Computed values

BaHgS2 (Pmc21), temperature: 50 by Boltzmann equation in r²SCAN => BTE-calculated mean phonon thermal conductivity κph at 50 K using the r²SCAN functional 8.00 W/(m K), minimum principal component of κph(50 K) from the BTE at the r²SCAN level 5.59 W/(m K), lattice thermal conductivity anisotropy ratio κ_max/κ_min at 50 K (BTE, r2SCAN) 1.99, average relative linewidth ⟨Γ/ω⟩ at 50 K from the r2SCAN phonon Boltzmann equation 0.27 %, coherence fraction κC/(κP + κC) at 50 K from r2SCAN BTE calculations 0.27 %